DFT results

half-Heusler PtTiGe (No. 216), vanadium substituting for Ge, 25% V doping
functional: LMBJ
remark: doubtful: the moment doesn't fit the electron count, so bands are partly filled on this k-mesh
net spin magnetic moment per cell: 2.435 μ_B
highest spin magnetic moment among all atomic sites: 1.580 μ_B